First-principles data

DFT-HSE06 run on InGaZnO4 (P2/m), Si on Ga's site next to a vacancy of In, with its cations ordered, in its lowest form at each charge (remark: the supercell may bias an open shell's anisotropy; not checked against measurements) finished: thermodynamic transition level ε(-1/-2) relative to the valence band maximum at a hydrostatic volumetric strain of -1.5% = 1.238 eV, thermodynamic transition level ε(-1/-2) relative to the valence band maximum at a hydrostatic volumetric strain of +1.5% = 1.274 eV, (-1/-2) charge transition level above the VBM at -2% biaxial strain in the (001) plane = 1.326 eV, (-1/-2) charge transition level above the VBM at +2% biaxial strain in the (001) plane = 1.165 eV, thermodynamic transition level ε(-1/-2) relative to the valence band maximum, uniaxial stress along [100] giving -1% strain = 1.275 eV, thermodynamic transition level ε(-1/-2) relative to the valence band maximum, uniaxial stress along [100] giving +1% strain = 1.233 eV
DFT-HSE06 run on diamond cubic elemental silicon, H-In pair (H_i–In_Si), energetically preferred configuration in each charge state finished: Ω_rel at q = 0 = 18.7 Å^3, lowest (most negative or least positive) strain derivative of the formation energy among defect orientations, (001) biaxial tension, q = 0 = -151 meV/%, upper bound over defect orientations of the formation energy change per unit tensile biaxial strain in the (001) plane, defect charge 0 = -131 meV/%, strain sensitivity of the defect formation energy under [110] uniaxial tensile stress, signed minimum over orientations (q = 0) = -78 meV/%, dE_f/dε for uniaxial stress ∥ [110] (ε > 0 in tension, q = 0, max. over orientations) = -54 meV/%
r2SCAN+rVV10 run on silanol-terminated SiO2(101) in the α-cristobalite structure, α_OH = 4.9 OH/nm² (single silanols only), reaction O-H* + SiH3(NSi2H6) → O-SiH3* + disilazane (first ligand exchange), 1.63 nm² supercell finished: new Si-O bond length in the product = 1.63 Å
r2SCAN+rVV10 run on amorphous HfO2 with 6.7 OH per nm², full inhibitor layer of benzenethiol (bound by PhSH + OH* → C6H5S* + H2O), 1.19 nm² cell, 4.2 molecules per nm² (remark: one patch of a glass that a learned potential made; the full layer is unfavourable at 200 °C and 100 Pa) finished: average S-Hf bond length to the surface = 2.68 Å, average Bader charge on each molecule's largest adsorbed fragment = -0.61 e, supercell dipole moment change from the uninhibited surface, positive when the positive end points to the vacuum = -0.32 e Å
DFT-PBEsol run on molybdenum (Mo) (No. 229), platinum replacing molybdenum at the pure screw (1/2)⟨111⟩ dislocation, b = 1/2⟨111⟩, line direction ⟨111⟩, defect spacing of 8.1 Å along the line finished: nearest-neighbor distance of Pt in the bulk = 2.75 Å, Löwdin charge of Pt in the bulk = 0.34 e
RPBE//rev-vdW-DF2 run on Me-amd adsorbed on Ru(10-15), Me-amd: N,N'-dimethylacetamidinate (remark: the same calculation in rev-vdW-DF2 missed its lab check) finished: formation energy relative to CH4(g), NH3(g) and H2(g) = 4.03 eV